According to ωB97M-V//ωB97X-D3(BJ), GeH2⁻ formation by electron attachment to gas-phase GeH2F with loss of a neutral fluorine atom (remark: not checked against measurements) has a thermodynamic threshold energy at 0 K of 3.13 eV.